Relaxed structures from a DFT study of interstitial N at the threading edge (a-type) dislocation in AlN (P63mc)

They can include metastable forms and reference structures, such as a clean host or a free molecule. Learned potentials proposed many of the starting structures, and made any amorphous part.

The defect in the dipole's cell (Al340N341, charge +1), relaxed in r2SCAN:
681
Lattice="26.4386 0 -0.0002 1.6211 26.9622 -0.0001 0 0 9.9566" pbc="T T T"
Al 23.555 18.898 0.067
Al 20.87 18.954 0.124
Al 24.222 21.941 0.05
Al 20.084 21.996 0.058
N 8.99 9.054 1.816
N 22.213 16.18 1.842
N 18.906 0.196 1.897
N 22.178 0.152 1.897
N 25.479 0.248 1.896
N 2.367 0.415 1.895
N 15.587 0.369 1.894
N 5.689 0.586 1.895
N 12.271 0.558 1.895
N 8.981 0.656 1.896
N 20.563 2.818 1.892
N 23.8 2.825 1.892
N 0.634 2.925 1.893
N 17.315 2.9 1.893
N 3.951 3.093 1.895
N 14.014 3.074 1.894
N 7.312 3.298 1.897
N 10.662 3.29 1.897
N 19.004 5.513 1.89
N 22.185 5.472 1.888
N 25.374 5.512 1.89
N 2.162 5.636 1.894
N 15.797 5.634 1.894
N 5.457 5.853 1.902
N 12.515 5.853 1.901
N 8.987 6.24 1.928
N 20.661 8.179 1.882
N 23.726 8.172 1.882
N 17.618 8.28 1.881
N 26.781 8.264 1.881
N 3.342 8.453 1.877
N 14.632 8.466 1.877
N 6.217 8.742 1.853
N 11.762 8.746 1.852
N 19.217 10.947 1.876
N 22.198 10.868 1.876
N 25.186 10.922 1.876
N 1.693 11.109 1.877
N 16.282 11.143 1.877
N 4.596 11.363 1.869
N 13.38 11.378 1.869
N 7.492 11.613 1.854
N 10.486 11.617 1.853
N 20.726 13.595 1.872
N 23.682 13.568 1.871
N 17.821 13.821 1.878
N 26.599 13.764 1.876
N 3.065 14.016 1.876
N 14.91 14.044 1.874
N 5.993 14.229 1.868
N 11.982 14.24 1.867
N 8.988 14.305 1.865
N 25.086 16.392 1.873
N 19.355 16.488 1.881
N 1.534 16.674 1.882
N 16.442 16.719 1.879
N 4.477 16.873 1.877
N 13.494 16.894 1.874
N 7.476 16.977 1.873
N 10.496 16.983 1.873
N 23.559 18.995 1.918
N 26.354 19.313 1.879
N 18.072 19.374 1.876
N 2.875 19.507 1.882
N 15.088 19.542 1.88
N 5.91 19.625 1.88
N 12.05 19.643 1.879
N 8.98 19.672 1.879
N 20.116 21.941 1.902
N 27.382 22.039 1.896
N 16.924 22.113 1.891
N 4.181 22.206 1.891
N 7.379 22.303 1.888
N 10.558 22.322 1.886
N 13.733 22.258 1.887
N 22.147 24.427 1.908
N 25.506 24.519 1.9
N 18.772 24.639 1.896
N 2.412 24.712 1.896
N 15.467 24.817 1.893
N 5.709 24.873 1.893
N 12.207 24.941 1.892
N 8.966 24.96 1.892
N 20.98 19.131 1.975
N 24.032 21.786 1.955
Al 18.485 21.144 2.444
Al 18.925 2.01 2.471
Al 22.18 1.968 2.471
Al 25.455 2.052 2.473
Al 2.326 2.21 2.474
Al 15.629 2.17 2.471
Al 5.661 2.39 2.473
Al 12.305 2.367 2.471
Al 8.985 2.472 2.472
Al 20.585 4.619 2.474
Al 23.787 4.625 2.474
Al 0.575 4.72 2.475
Al 17.375 4.701 2.474
Al 3.849 4.881 2.478
Al 14.116 4.868 2.476
Al 7.21 5.09 2.496
Al 10.765 5.085 2.495
Al 19.106 7.309 2.478
Al 22.192 7.267 2.478
Al 25.284 7.307 2.479
Al 1.914 7.426 2.481
Al 16.052 7.428 2.479
Al 4.912 7.618 2.482
Al 13.066 7.62 2.481
Al 7.735 7.924 2.487
Al 10.245 7.925 2.487
Al 20.685 9.966 2.479
Al 23.708 9.958 2.479
Al 17.69 10.073 2.478
Al 26.715 10.054 2.479
Al 3.23 10.248 2.476
Al 14.748 10.266 2.475
Al 6.128 10.515 2.471
Al 11.851 10.522 2.47
Al 8.99 10.752 2.468
Al 22.198 12.639 2.48
Al 19.214 12.726 2.48
Al 25.191 12.696 2.48
Al 1.688 12.899 2.477
Al 16.294 12.939 2.475
Al 4.595 13.148 2.474
Al 13.385 13.165 2.472
Al 7.509 13.362 2.474
Al 10.47 13.367 2.473
Al 20.709 15.349 2.483
Al 23.7 15.316 2.484
Al 26.613 15.542 2.481
Al 17.82 15.613 2.477
Al 3.07 15.805 2.478
Al 14.911 15.837 2.474
Al 6.005 16.002 2.476
Al 11.971 16.013 2.474
Al 8.988 16.073 2.474
Al 22.218 17.873 2.485
Al 25.064 18.149 2.493
Al 19.422 18.28 2.495
Al 1.466 18.464 2.482
Al 16.521 18.514 2.474
Al 4.43 18.656 2.477
Al 13.537 18.678 2.473
Al 7.459 18.756 2.474
Al 10.507 18.763 2.473
Al 22.571 20.506 2.542
Al 25.86 21.044 2.479
Al 2.629 21.278 2.473
Al 15.28 21.324 2.464
Al 5.812 21.406 2.472
Al 12.124 21.428 2.47
Al 8.973 21.456 2.471
Al 23.853 23.631 2.477
Al 20.395 23.684 2.453
Al 27.239 23.826 2.473
Al 17.069 23.906 2.459
Al 4.103 23.992 2.472
Al 7.357 24.093 2.471
Al 10.579 24.114 2.47
Al 13.803 24.05 2.468
Al 22.153 26.271 2.468
Al 25.47 26.338 2.472
Al 18.827 26.437 2.465
Al 2.364 26.506 2.473
Al 15.511 26.618 2.468
Al 5.683 26.668 2.471
Al 12.227 26.744 2.47
Al 8.967 26.761 2.471
N 7.704 7.833 4.339
N 10.277 7.832 4.34
N 8.99 10.722 4.325
N 7.516 13.343 4.349
N 10.463 13.347 4.349
N 22.223 17.826 4.326
N 18.925 2.027 4.383
N 22.181 1.984 4.383
N 25.456 2.075 4.382
N 2.326 2.237 4.383
N 15.629 2.194 4.383
N 5.665 2.417 4.388
N 12.302 2.39 4.387
N 8.985 2.494 4.388
N 20.587 4.63 4.378
N 23.786 4.638 4.378
N 0.571 4.737 4.379
N 17.38 4.714 4.379
N 3.844 4.903 4.383
N 14.121 4.886 4.383
N 7.225 5.122 4.391
N 10.751 5.115 4.39
N 19.111 7.307 4.37
N 22.192 7.269 4.371
N 25.279 7.308 4.37
N 1.899 7.42 4.367
N 16.068 7.418 4.367
N 4.88 7.593 4.36
N 13.098 7.593 4.36
N 20.683 9.959 4.367
N 23.71 9.953 4.367
N 26.72 10.042 4.366
N 17.685 10.058 4.366
N 3.235 10.229 4.364
N 14.743 10.244 4.364
N 6.133 10.487 4.351
N 11.848 10.493 4.351
N 22.197 12.629 4.365
N 19.201 12.709 4.365
N 25.203 12.683 4.364
N 1.703 12.881 4.366
N 16.279 12.916 4.365
N 4.608 13.128 4.361
N 13.372 13.144 4.36
N 20.698 15.327 4.364
N 23.708 15.299 4.362
N 26.624 15.524 4.366
N 17.804 15.585 4.366
N 3.078 15.789 4.367
N 14.902 15.818 4.365
N 6.012 15.988 4.361
N 11.964 15.999 4.36
N 8.987 16.063 4.358
N 25.063 18.124 4.356
N 19.39 18.221 4.365
N 1.452 18.452 4.374
N 16.524 18.499 4.37
N 4.423 18.649 4.371
N 13.539 18.669 4.368
N 7.456 18.753 4.368
N 10.507 18.76 4.367
N 18.469 21.132 4.383
N 25.829 21.061 4.4
N 2.61 21.286 4.389
N 15.288 21.325 4.38
N 5.804 21.415 4.38
N 12.129 21.434 4.376
N 8.972 21.464 4.376
N 23.864 23.64 4.391
N 20.402 23.736 4.379
N 27.23 23.846 4.389
N 17.074 23.923 4.383
N 4.098 24.013 4.384
N 7.356 24.111 4.381
N 10.581 24.129 4.38
N 13.807 24.065 4.381
N 22.155 26.283 4.39
N 25.471 26.361 4.387
N 2.363 26.533 4.384
N 18.828 26.467 4.382
N 15.51 26.641 4.384
N 5.684 26.694 4.384
N 8.969 26.782 4.383
N 12.226 26.764 4.383
N 22.602 20.584 4.544
Al 10.66 3.317 4.95
Al 5.445 5.862 4.937
Al 12.527 5.86 4.936
Al 8.986 6.298 4.857
Al 8.99 8.994 4.938
Al 24.122 21.845 4.944
Al 18.903 0.229 4.959
Al 22.181 0.185 4.96
Al 25.487 0.285 4.961
Al 2.372 0.449 4.961
Al 15.579 0.403 4.96
Al 5.692 0.613 4.959
Al 12.266 0.584 4.958
Al 8.98 0.678 4.957
Al 20.563 2.841 4.96
Al 23.802 2.85 4.96
Al 17.313 2.925 4.958
Al 0.637 2.954 4.959
Al 3.952 3.122 4.957
Al 14.011 3.101 4.956
Al 7.313 3.325 4.951
Al 19.008 5.524 4.959
Al 22.186 5.484 4.96
Al 25.372 5.526 4.959
Al 2.154 5.649 4.955
Al 15.806 5.644 4.953
Al 20.661 8.175 4.965
Al 23.727 8.17 4.965
Al 17.619 8.27 4.964
Al 26.78 8.258 4.964
Al 3.337 8.437 4.963
Al 14.637 8.448 4.962
Al 6.222 8.706 4.953
Al 11.757 8.709 4.952
Al 19.208 10.929 4.968
Al 22.198 10.854 4.97
Al 25.194 10.907 4.969
Al 1.706 11.089 4.966
Al 16.268 11.118 4.964
Al 4.611 11.338 4.961
Al 13.366 11.352 4.96
Al 7.504 11.583 4.958
Al 10.474 11.586 4.957
Al 23.691 13.543 4.976
Al 20.715 13.566 4.975
Al 26.618 13.738 4.97
Al 17.799 13.788 4.967
Al 3.085 13.99 4.965
Al 14.89 14.018 4.963
Al 6.009 14.207 4.963
Al 11.967 14.218 4.962
Al 8.988 14.287 4.96
Al 22.211 16.14 5
Al 19.326 16.422 4.978
Al 25.102 16.354 4.98
Al 1.55 16.649 4.971
Al 16.425 16.693 4.967
Al 4.489 16.854 4.968
Al 13.482 16.875 4.966
Al 7.48 16.965 4.965
Al 10.492 16.971 4.964
Al 20.944 18.912 4.964
Al 23.545 18.894 4.961
Al 18.067 19.348 4.988
Al 26.341 19.288 4.99
Al 2.868 19.494 4.975
Al 15.087 19.529 4.969
Al 5.909 19.621 4.969
Al 12.049 19.638 4.966
Al 8.98 19.67 4.966
Al 16.903 22.133 4.969
Al 19.953 22.071 5.028
Al 27.391 22.061 4.976
Al 4.182 22.221 4.969
Al 7.38 22.316 4.965
Al 10.558 22.333 4.963
Al 13.73 22.269 4.965
Al 22.151 24.468 4.967
Al 25.521 24.566 4.967
Al 2.418 24.745 4.965
Al 18.751 24.69 4.963
Al 15.46 24.843 4.961
Al 5.713 24.898 4.964
Al 8.968 24.98 4.961
Al 12.204 24.96 4.961
Al 22.366 20.593 6.674
N 6.216 8.742 6.831
N 11.762 8.746 6.831
N 8.99 9.054 6.795
N 4.596 11.363 6.848
N 13.38 11.378 6.847
N 7.491 11.613 6.832
N 10.486 11.617 6.832
N 5.992 14.229 6.847
N 11.982 14.24 6.846
N 8.988 14.305 6.843
N 23.54 19.036 6.81
N 20.958 19.148 6.784
N 20.249 21.891 6.82
N 18.907 0.193 6.875
N 22.178 0.154 6.875
N 25.479 0.248 6.873
N 2.366 0.415 6.873
N 15.592 0.361 6.873
N 5.689 0.586 6.874
N 12.273 0.556 6.873
N 8.981 0.656 6.875
N 20.562 2.818 6.87
N 23.8 2.826 6.871
N 0.634 2.926 6.871
N 17.315 2.899 6.871
N 3.951 3.093 6.873
N 14.015 3.072 6.873
N 7.312 3.298 6.876
N 10.663 3.289 6.875
N 19.004 5.513 6.868
N 22.185 5.473 6.867
N 25.374 5.513 6.868
N 2.162 5.637 6.873
N 15.798 5.634 6.872
N 5.457 5.854 6.88
N 12.516 5.852 6.88
N 8.987 6.24 6.907
N 20.661 8.18 6.86
N 23.726 8.174 6.86
N 17.618 8.281 6.86
N 26.781 8.266 6.86
N 3.341 8.453 6.856
N 14.632 8.466 6.855
N 22.198 10.873 6.855
N 25.184 10.928 6.855
N 19.219 10.951 6.855
N 1.692 11.112 6.855
N 16.282 11.143 6.855
N 20.729 13.606 6.851
N 23.678 13.582 6.851
N 17.822 13.824 6.856
N 26.596 13.77 6.855
N 3.064 14.017 6.855
N 14.91 14.045 6.853
N 22.209 16.233 6.859
N 25.081 16.41 6.856
N 19.353 16.494 6.86
N 1.532 16.676 6.859
N 16.442 16.719 6.856
N 4.476 16.873 6.855
N 13.495 16.894 6.853
N 7.475 16.977 6.852
N 10.496 16.984 6.851
N 26.342 19.322 6.87
N 18.073 19.376 6.864
N 2.868 19.505 6.861
N 15.092 19.541 6.857
N 5.908 19.624 6.859
N 12.051 19.643 6.857
N 8.98 19.672 6.857
N 23.992 21.804 6.852
N 27.365 22.038 6.88
N 16.953 22.109 6.868
N 4.176 22.205 6.87
N 7.378 22.303 6.866
N 10.559 22.322 6.865
N 13.741 22.257 6.866
N 22.154 24.431 6.886
N 25.504 24.519 6.882
N 18.789 24.613 6.873
N 2.41 24.711 6.874
N 15.472 24.812 6.871
N 5.708 24.872 6.871
N 12.208 24.94 6.87
N 8.966 24.96 6.87
Al 18.924 2.008 7.449
Al 22.18 1.969 7.45
Al 15.632 2.166 7.45
Al 6.128 10.516 7.449
Al 11.851 10.522 7.448
Al 8.99 10.752 7.446
Al 19.441 18.292 7.45
Al 18.517 21.131 7.439
Al 25.802 21.058 7.436
Al 2.618 21.278 7.448
Al 15.291 21.322 7.447
Al 5.809 21.406 7.45
Al 12.127 21.428 7.448
Al 8.973 21.456 7.449
Al 23.854 23.612 7.44
Al 20.432 23.673 7.441
Al 27.235 23.826 7.449
Al 17.074 23.902 7.446
Al 4.101 23.991 7.45
Al 13.806 24.049 7.448
Al 7.357 24.093 7.449
Al 10.58 24.113 7.449
Al 22.157 26.273 7.448
Al 25.47 26.339 7.446
Al 18.835 26.424 7.448
Al 2.363 26.505 7.45
Al 15.513 26.615 7.447
Al 5.682 26.668 7.449
Al 12.227 26.743 7.448
Al 8.967 26.76 7.449
Al 25.456 2.052 7.451
Al 2.325 2.21 7.452
Al 5.661 2.39 7.451
Al 12.306 2.365 7.45
Al 8.985 2.472 7.451
Al 20.585 4.619 7.452
Al 23.787 4.626 7.453
Al 0.575 4.72 7.454
Al 17.375 4.701 7.452
Al 3.849 4.882 7.456
Al 14.117 4.866 7.454
Al 7.21 5.09 7.475
Al 10.766 5.084 7.474
Al 19.106 7.31 7.457
Al 22.191 7.268 7.456
Al 25.284 7.308 7.457
Al 1.914 7.427 7.459
Al 16.053 7.429 7.458
Al 4.911 7.618 7.46
Al 13.066 7.619 7.459
Al 7.735 7.924 7.465
Al 10.245 7.925 7.466
Al 20.686 9.968 7.458
Al 23.707 9.961 7.458
Al 17.691 10.075 7.457
Al 26.713 10.057 7.458
Al 3.229 10.249 7.455
Al 14.748 10.266 7.453
Al 22.198 12.645 7.46
Al 19.217 12.732 7.458
Al 25.188 12.704 7.459
Al 1.686 12.903 7.455
Al 16.295 12.94 7.453
Al 4.594 13.149 7.452
Al 13.385 13.165 7.451
Al 7.508 13.363 7.452
Al 10.47 13.367 7.452
Al 23.694 15.337 7.464
Al 20.71 15.365 7.465
Al 17.821 15.616 7.457
Al 26.607 15.552 7.458
Al 3.067 15.807 7.456
Al 14.912 15.837 7.453
Al 6.004 16.002 7.454
Al 11.971 16.014 7.453
Al 8.988 16.074 7.453
Al 22.213 17.971 7.473
Al 25.018 18.184 7.453
Al 1.453 18.466 7.461
Al 16.521 18.512 7.457
Al 4.425 18.656 7.455
Al 13.539 18.679 7.452
Al 7.457 18.757 7.452
Al 10.507 18.764 7.451
N 19.112 7.308 9.348
N 22.192 7.27 9.349
N 25.279 7.309 9.348
N 1.899 7.421 9.346
N 16.068 7.418 9.346
N 4.88 7.593 9.338
N 13.098 7.593 9.338
N 7.704 7.833 9.317
N 10.277 7.832 9.318
N 20.684 9.961 9.345
N 23.709 9.955 9.345
N 26.718 10.045 9.344
N 17.686 10.06 9.344
N 3.235 10.23 9.342
N 14.744 10.244 9.342
N 6.132 10.488 9.33
N 11.848 10.492 9.329
N 8.99 10.722 9.303
N 22.196 12.636 9.343
N 19.204 12.714 9.343
N 25.198 12.691 9.342
N 1.701 12.882 9.344
N 16.279 12.916 9.343
N 4.608 13.129 9.339
N 13.372 13.144 9.338
N 7.516 13.343 9.327
N 10.462 13.347 9.327
N 20.695 15.342 9.338
N 23.7 15.319 9.336
N 26.623 15.528 9.343
N 17.799 15.583 9.345
N 3.078 15.789 9.346
N 14.9 15.818 9.344
N 6.011 15.988 9.34
N 11.963 15.999 9.338
N 8.987 16.063 9.337
N 22.187 17.93 9.34
N 25.039 18.14 9.335
N 19.387 18.22 9.34
N 16.516 18.497 9.349
N 4.422 18.649 9.349
N 13.538 18.67 9.347
N 7.456 18.753 9.346
N 10.507 18.76 9.345
N 18.924 2.026 9.361
N 22.181 1.987 9.361
N 25.458 2.08 9.36
N 2.326 2.239 9.361
N 15.63 2.191 9.361
N 5.665 2.417 9.366
N 12.302 2.39 9.365
N 8.985 2.494 9.366
N 20.586 4.631 9.356
N 23.786 4.64 9.356
N 0.571 4.739 9.357
N 17.379 4.713 9.357
N 3.844 4.904 9.361
N 14.122 4.885 9.361
N 7.225 5.122 9.369
N 10.751 5.115 9.368
N 1.449 18.452 9.351
N 18.487 21.142 9.358
N 25.828 21.081 9.382
N 2.613 21.286 9.364
N 15.294 21.327 9.357
N 5.805 21.415 9.357
N 12.13 21.434 9.354
N 8.973 21.464 9.354
N 20.41 23.728 9.36
N 23.885 23.669 9.377
N 17.076 23.924 9.362
N 27.234 23.854 9.368
N 4.099 24.013 9.363
N 7.357 24.111 9.359
N 10.582 24.129 9.358
N 13.808 24.066 9.359
N 22.157 26.289 9.369
N 25.477 26.378 9.362
N 2.364 26.537 9.362
N 18.83 26.457 9.36
N 15.511 26.64 9.362
N 5.684 26.695 9.363
N 8.969 26.783 9.362
N 12.227 26.764 9.361
N 21.538 20.734 9.627
N 22.811 20.699 9.614
Al 8.986 6.298 9.835
Al 18.901 0.227 9.937
Al 22.181 0.189 9.938
Al 25.491 0.292 9.939
Al 15.582 0.398 9.936
Al 2.373 0.451 9.94
Al 5.692 0.613 9.937
Al 12.267 0.583 9.936
Al 8.98 0.678 9.936
Al 20.562 2.841 9.938
Al 17.312 2.925 9.936
Al 23.803 2.852 9.938
Al 0.638 2.957 9.937
Al 3.952 3.123 9.935
Al 14.012 3.099 9.934
Al 7.313 3.325 9.929
Al 10.66 3.317 9.928
Al 19.008 5.524 9.937
Al 22.186 5.485 9.938
Al 25.372 5.527 9.937
Al 15.806 5.644 9.932
Al 2.154 5.651 9.933
Al 5.445 5.863 9.915
Al 12.527 5.86 9.914
Al 20.661 8.176 9.943
Al 23.726 8.172 9.943
Al 17.62 8.271 9.942
Al 26.78 8.259 9.942
Al 3.337 8.438 9.941
Al 14.637 8.448 9.94
Al 6.222 8.706 9.931
Al 11.757 8.709 9.93
Al 8.99 8.994 9.916
Al 19.209 10.932 9.946
Al 22.198 10.858 9.948
Al 25.193 10.911 9.946
Al 1.706 11.09 9.944
Al 16.268 11.118 9.942
Al 4.611 11.338 9.939
Al 13.366 11.351 9.938
Al 7.504 11.583 9.936
Al 10.474 11.586 9.935
Al 26.617 13.74 9.947
Al 17.798 13.787 9.945
Al 3.085 13.991 9.943
Al 14.89 14.018 9.941
Al 6.009 14.207 9.941
Al 11.967 14.218 9.94
Al 8.988 14.287 9.938
Al 22.203 16.183 9.943
Al 1.55 16.649 9.949
Al 16.423 16.693 9.946
Al 4.489 16.854 9.946
Al 13.481 16.876 9.944
Al 7.48 16.965 9.943
Al 10.491 16.971 9.942
Al 18.059 19.357 9.948
Al 15.085 19.531 9.947
Al 5.908 19.621 9.946
Al 12.049 19.639 9.944
Al 8.98 19.67 9.944
Al 16.927 22.13 9.942
Al 27.403 22.067 9.946
Al 4.184 22.222 9.945
Al 7.381 22.316 9.943
Al 10.559 22.333 9.941
Al 13.735 22.269 9.941
Al 22.146 24.473 9.944
Al 25.535 24.594 9.941
Al 2.422 24.749 9.944
Al 18.767 24.667 9.941
Al 15.463 24.841 9.94
Al 5.714 24.899 9.942
Al 8.968 24.98 9.94
Al 12.205 24.96 9.939
Al 20.716 13.577 9.952
Al 23.686 13.557 9.952
Al 19.318 16.429 9.95
Al 25.102 16.361 9.952
Al 26.34 19.295 9.955
Al 2.868 19.494 9.952
